Computed values

* zincblende SiC, manganese-for-silicon substitution (Mn_Si), 1 × 10^20 defects per cm^3, each with charge +1 and 2 unpaired electrons, no phonon scattering by free carriers: PBEsol (partly with r2SCAN force constants) + T-matrix and Boltzmann transport (remark: the same calculation in r2SCAN missed its lab check on dopants that give free carriers; the defect's scattering is probably a little low; leaves out scattering by the defect's spin or reorientation; may not be converged in the phonon mesh; from a small supercell, whose images affect the defect strongly) κ_L (300 K, defect IFC perturbation only) 350 W m-1 K-1